Computed values

| Crystal | Space group | System | Theory | Remark | Result |
|---|---|---|---|---|---|
| As3GaIn3Sb | No. 6 | -1.5% uniaxial strain along [001] | HSE06 hybrid DFT | doubtful: the k-mesh, or the interpolation on it, may be too coarse | volume per atom 28.4 Å³/atom |
| AlAsSeZn | No. 160 | - | MS2 | - | calculated direct gap E_g,dir 1.931 eV |